DFT results

| formula | symmetry | case | method | result |
|---|---|---|---|---|
| Bi₂GeS₂Te₂ | Pmm2, orthorhombic | at 0.5 GPa | r2SCAN meta-GGA | length of lattice vector a 5.849 Å; unit-cell parameter b 6.043 Å; cell length c 12.08 Å; crystal density 6.298 g/cc; ⟨d_NN⟩ 2.648 Å; min. S–1NN distance 2.264 Å |
| Ag₃Cu₄Pt | Pmm2, orthorhombic | +1.5% biaxial strain in the (010) plane | r2SCAN meta-GGA | length of lattice vector a 3.907 Å; unit-cell parameter b 3.891 Å; cell length c 7.535 Å; crystal density 11.21 g/cc; ⟨d_NN⟩ 2.658 Å; min. Pt–1NN distance 2.637 Å |